Calculated properties

We ran r2SCAN on WSi2 (space group I4/mmm) (C11b structure, in uniaxial strain normal to (110), lateral lattice held) and found that its minimum phonon frequency over q-points commensurate with a small supercell at a tensile strain of 6% (excluding acoustic modes at Γ, imaginary given as negative) is 3.25 THz and its minimum phonon frequency over q-points commensurate with a small supercell at a tensile strain of 9% (excluding acoustic modes at Γ, imaginary given as negative) is 2.70 THz.

When Al₂O₃ (space group R3̄c, no. 167) (corundum-type structure, in tension along [10-1-1], other stresses relaxed) is calculated with r2SCAN, the minimum phonon frequency over q-points commensurate with a small supercell at a tensile strain of 8.8% (excluding acoustic modes at Γ, imaginary given as negative) is 5.42 THz.

We ran r2SCAN on Al (space group Fm-3m) (in biaxial tension in (110), equal strains in the plane, free along its normal) (remark: past the first instability in r2SCAN) and found that its lowest phonon frequency at 14% biaxial strain (small-supercell wavevectors, translational modes excluded, negative if imaginary) is -1.64 THz.

We ran r2SCAN on Ga2O3 (space group C2/m) (β-gallia-type structure, axes b < c < a, β = 104°, in hydrostatic tension) and found that its lowest vibrational frequency of a small supercell at 3% average linear strain (rigid translations removed, imaginary shown as negative) is 3.16 THz.

We ran r2SCAN on Ir (space group Fm3̄m, no. 225) (in uniaxial strain normal to (111), lateral lattice held) and found that its minimum phonon frequency over q-points commensurate with a small supercell at a tensile strain of 6% (excluding acoustic modes at Γ, imaginary given as negative) is 1.77 THz.

When Ta (space group Im3̄m, no. 229) (in shear on (001) along [100], other stresses relaxed) is calculated with r2SCAN, the min. phonon freq. (21% shear strain, small-supercell q-points, excl. Γ acoustic modes, imaginary if < 0) is 0.64 THz.

We ran r2SCAN on CoSi₂ (space group Fm3̄m, no. 225) (fluorite-type structure, in biaxial tension in (100), equal strains in the plane, free along its normal) (remark: past the first instability in r2SCAN) and found that its lowest phonon frequency at 14% biaxial strain (small-supercell wavevectors, translational modes excluded, negative if imaginary) is -1.68 THz, its lowest phonon frequency at 16% biaxial strain (small-supercell wavevectors, translational modes excluded, negative if imaginary) is -3.33 THz, its lowest phonon frequency at 18% biaxial strain (small-supercell wavevectors, translational modes excluded, negative if imaginary) is -4.41 THz and its lowest phonon frequency at 20% biaxial strain (small-supercell wavevectors, translational modes excluded, negative if imaginary) is -5.18 THz.

We ran r2SCAN on C (space group Fd3̄m, no. 227) (under a constant hydrostatic pressure of 4 GPa, in tension along [111], other stresses relaxed, stress and strain counted from the hydrostatic state) and found that its minimum phonon frequency over q-points commensurate with a small supercell at a tensile strain of 12.5% (excluding acoustic modes at Γ, imaginary given as negative) is 13.78 THz.

When Al₃Sc (space group Pm3̄m, no. 221) (L12 structure, in tension along [100], other stresses relaxed) is calculated with r2SCAN, the minimum phonon frequency over q-points commensurate with a small supercell at a tensile strain of 10% (excluding acoustic modes at Γ, imaginary given as negative) is 2.86 THz and the minimum phonon frequency over q-points commensurate with a small supercell at a tensile strain of 12.5% (excluding acoustic modes at Γ, imaginary given as negative) is 1.27 THz.